First-principles data

monoclinic GaMn2Ni3 in #12, (100) face, slab: large by r²SCAN → adsorption energy of C by r2SCAN 1.90 eV, adsorption energy of O by r2SCAN -0.47 eV, adsorption energy of C less that of O by r2SCAN 2.37 eV